tetragonal Mg₅Pd₄Pt (space group P4/mmm) was studied in DFT (r2SCAN), where its unscreened plasma energy of free electrons equals 6.81 eV, its least unscreened plasma energy over polarisations equals 5.28 eV, its lowest plasmon equals 14.96 eV, its plasmonic quality −ε1/ε2 at 633 nm equals 0.97, its sunlight absorbed by an opaque piece equals 25 % and its daylight through a 10 nm film equals 38 %.